PbBi6PtI12 (No. 148); r²SCAN+rVV10; formation energy from the elements -0.49 eV per atom